With HSE06 ΔSCF on r²SCAN geometries, we obtain for an In atom (neighbours O at 2.06, 2.19, 2.21 and 2.39 Å; H at 1.77 Å; nearest metal Zn at 3.18 Å; 1.72 Å from the defect) at an O vacancy holding one H (charge +1; as H on metal; the missing O was bonded to 1 In, 1 Ga and 1 Zn; nearest metals In at 1.7 Å, Zn at 2.1 Å, Ga at 2.4 Å, In at 3.2 Å and In at 3.4 Å) in amorphous oxide with a metal composition of In:Ga:Zn = 2:3:1 (remark: not checked against measurements; a learned potential made the glass; includes a lasting rearrangement of the glass; without the cell's charged background, about 0.2 eV higher per unit of positive charge) a ΔBE(In 3d) relative to the In mean in the defect-free film of 0.35 eV.
Calculations on substitutional sulfur on the phosphorus site adjacent to substitutional carbon on the phosphorus site in zinc-blende indium phosphide (charge 0, atom: In with 1 C at 2.21 Å, 2 P at 2.58 Å and 1 S at 2.75 Å, 2.2 Å from the defect) with r²SCAN ΔSCF (remark: such values missed their lab check, which had only other elements; one k-point can split like atoms by about 0.3 eV) yield an In 3d core-level shift relative to the perfect crystal of 0.08 eV, an initial-state contribution to the In 3d core-level shift relative to the perfect crystal of 0.00 eV and a final-state contribution to the In 3d core-level shift relative to the perfect crystal of 0.08 eV.
Calculations on an In atom (with a share of the trapped electrons; neighbours O at 2.09, 2.19, 2.21 and 2.57 Å; nearest metal In at 2.74 Å; 1.56 Å from the defect) at an O vacancy with one H 3.9 Å away (charge -1; as H on metal; the missing O was bonded to 2 In and 1 Ga; the metals nearest to the vacant site are In at 1.6 Å, In at 2.0 Å, In at 2.9 Å, In at 3.5 Å and Ga at 3.5 Å) in low-density amorphous structure of InGaZnO₄ at 5.24 grams per cubic centimetre with HSE06 ΔSCF on r²SCAN geometries (remark: not checked against measurements; a learned potential made the glass; metals trap two of the electrons, and in HSE06 such forms are almost never as stable as charge +1; without the cell's charged background, about 0.2 eV higher per unit of positive charge) yield a ΔBE(In 3d) relative to the In mean in the defect-free film of -0.29 eV.
With HSE06 ΔSCF on r²SCAN geometries, we obtain for an In atom (with a share of the trapped electrons; neighbours O at 2.09, 2.12, 2.27 and 2.38 Å; nearest metal In at 3.05 Å; 1.94 Å from the defect) at an O vacancy holding one H (charge -1; as H on metal; the missing O was bonded to 4 In; nearest metals In at 1.9 Å, In at 2.2 Å, In at 2.4 Å, In at 2.4 Å and In at 3.4 Å) in amorphous form of In₂O₃ (remark: not checked against measurements; a learned potential made the glass; it may ionize in a larger cell; metals trap two of the electrons, and in HSE06 such forms are almost never as stable as charge +1; includes a lasting rearrangement of the glass; without the cell's charged background, about 0.2 eV higher per unit of positive charge) a ΔBE(In 3d) relative to the In mean in the defect-free film of -0.84 eV.
Calculations on an In atom (with a share of the trapped electrons; neighbours O at 2.14, 2.18, 2.23, 2.32 and 2.45 Å; nearest metal In at 3.03 Å; 2.69 Å from the defect) at interstitial H (charge -1; as a hydroxyl; nearest metals In at 2.6 Å, In at 2.7 Å, In at 2.7 Å, In at 3.0 Å and In at 3.1 Å) in In-Zn-O in the amorphous phase (In:Zn at. ratio 5:1) with LAK ΔSCF on r²SCAN geometries (remark: not checked against measurements; a learned potential made the glass; it may ionize in a larger cell; metals trap two of the electrons, and in HSE06 such forms are almost never as stable as charge +1; includes a lasting rearrangement of the glass; without the cell's charged background, about 0.2 eV higher per unit of positive charge) yield a ΔBE(In 3d) relative to the In mean in the defect-free film of -0.61 eV.
Calculations on an In atom (bonded to 1 N at 2.10 Å and 4 O at 2.14 to 2.18 Å; bonded to the added N; 0.1 Å into the amorphous InGaZnO4 from the interface) at an O vacancy with added N (charge 0; spin moment 1 μB; 1.8 Å into the amorphous SiO2 from the interface) in a stack of amorphous SiO2 on amorphous InGaZnO4 (model 2) with r²SCAN ΔSCF on HSE06 geometries (remark: atoms' shifts narrowly missed their lab check; one small model of the interface; the mean of any spin-split line) yield a ΔBE(In 3d) vs. the interior mean of defect-free amorphous InGaZnO₄ of -0.03 eV.
With r²SCAN ΔSCF, we obtain for an In atom (with a share of the trapped electrons; neighbours O at 2.10, 2.12 and 2.21 Å; nearest metal In at 2.85 Å; 2.49 Å from the defect) at interstitial H (charge -1; as a hydroxyl; nearest metals Zn at 2.4 Å, In at 2.5 Å, Zn at 2.6 Å, In at 2.8 Å and In at 3.1 Å) in In-Zn-O in the amorphous phase (In:Zn at. ratio 2:1) (remark: not checked against measurements; a learned potential made the glass; metals trap two of the electrons, and in HSE06 such forms are almost never as stable as charge +1; includes a lasting rearrangement of the glass; without the cell's charged background, about 0.2 eV higher per unit of positive charge) a ΔBE(In 3d) relative to the In mean in the defect-free film of 0.02 eV.
Calculations on an In atom (with a share of the trapped electrons; neighbours O at 2.13, 2.20, 2.21, 2.25 and 2.33 Å; nearest metal In at 3.02 Å; 2.36 Å from the defect) at an O vacancy holding one H (charge -1; as H on metal; the missing O was bonded to 4 In; nearest metals In at 1.7 Å, In at 2.3 Å, In at 2.4 Å, In at 2.7 Å and In at 3.2 Å) in In-Ga-O in the amorphous phase (In:Ga at. ratio 3:1) with LAK ΔSCF on r²SCAN geometries (remark: not checked against measurements; a learned potential made the glass; it may ionize in a larger cell; metals trap two of the electrons, and in HSE06 such forms are almost never as stable as charge +1; without the cell's charged background, about 0.2 eV higher per unit of positive charge) yield a ΔBE(In 3d) relative to the In mean in the defect-free film of -0.54 eV.